{"compound": "Al4BAs3P2", "space_group": "R3m", "method": "DFT-LDA", "mh* (harmonic average over directions) [m0]": 0.248}
{"compound": "MgCN2", "space_group": "R-3m, rhombohedral", "method": "GGA-PBEsol", "mh* (harmonic average over directions) [m0]": 1.171}